{"formula": "Cs6OPo2", "sg": "P-3m1, no. 164", "xc": "HSE06", "computed band gap [eV]": 2.20}
{"formula": "GaAlN2", "sg": "R-3m, no. 166", "case": "at 3 GPa", "xc": "PBEsol", "remark": "doubtful", "mean lattice thermal conductivity at 300 K [W/(m K)]": 20.62, "lattice thermal conductivity across the c axis at 300 K [W/(m K)]": 20.74, "lattice thermal conductivity along the c axis at 300 K [W/(m K)]": 20.38, "mean lattice thermal conductivity at 300 K with a single isotope of each element [W/(m K)]": 20.78}
{"formula": "SrRuRhSi2", "sg": "I-4m2, no. 119", "xc": "MS-PBEl", "volume [Å³/atom]": 18.1}
{"formula": "YZrIr2Al", "sg": "I-4m2, no. 119", "case": "-1.2% uniaxial strain along [001]", "xc": "r2SCAN", "remark": "without LO-TO splitting", "top optical phonon [cm-1]": 331}
{"formula": "Be2Hg4TeSe5", "sg": "Cm, no. 8", "case": "-3% biaxial strain in the (001) plane", "xc": "HSE06", "volume [Å³/atom]": 24.4}
{"formula": "ScMnFe2Co2", "sg": "Imm2, no. 44", "xc": "HSE06", "remark": "doubtful: it relaxed to a cell whose proportions differ from the given one's by over 8%", "volume [Å³/atom]": 14.4}
{"formula": "AgPbSeI", "sg": "R3m", "case": "on the lattice of NaPbSeI", "xc": "PBE0", "computed band gap [eV]": 2.55}
{"formula": "B2NP", "sg": "Pmn21", "xc": "HSEsol", "computed band gap [eV]": 0.92}